hybrid DFT (HSE06) run on NSnTi₂, (11-20) surface slab, about 8 Å thick (on the ordered crystal's own axes) finished: density of states within about 0.2 eV of the Fermi energy = 0.361 states/eV per atom
DFT (r2SCAN) run on Cl₄ORuTl (space group C2/m, #12), atomically thin sheet, 1 layer (remark: doubtful) finished: density of states within about 0.2 eV of the Fermi energy = 0.421 states/eV per atom